Computed values

1T-titanium(IV) telluride, Ge_Ti defect, with 5.56% germanium by HSE06 -> average DOS within approximately ±0.4 eV of the Fermi level 0.271 states/eV per atom
orthorhombic Cu2GeSe3 [Imm2], Cd substituting for Ge, 1 in 5 by optB88-vdW -> average DOS within approximately ±0.4 eV of the Fermi level 0.321 states/eV per atom
CaRuPd2Ga4 [R-3m] by HSEsol -> average DOS within approximately ±0.4 eV of the Fermi level 0.287 states/eV per atom
Ca2MgCu3Sn4 [C222] by rMS-RPBEl -> average DOS within approximately ±0.4 eV of the Fermi level 0.350 states/eV per atom